First-principles data

1. In on Zr's site in amorphous Cu50Zr50, mean over sites: r2SCAN (remark: not checked against measurements; a learned potential made the glass; only 1 site gave a value; sites were chosen for an easy hop of the host's atom) Eb(solute–V_Zr), neighbouring pair, positive for attraction 0.08 eV, migration barrier into a neighboring Zr vacancy 0.48 eV